Calculations on AgGdMg2 (I4/mmm, tetragonal) with LDA+U yield a calculated electronic band gap of 0.00 eV.
Calculations on CoOsZr2 (R-3m, rhombohedral) (+3% biaxial strain in the (110) plane) with HISS (remark: not the ground state) yield a calculated electronic band gap of 0.00 eV.
Calculations on C18H22N2O4 (P-1, triclinic) with B3PW91 yield a calculated electronic band gap of 5.71 eV.
With HSE06, we obtain for In2AlN2P (P3m1, trigonal) (+1.12% shear strain between [11-20] and [1-100]) a calculated electronic band gap of 0.00 eV.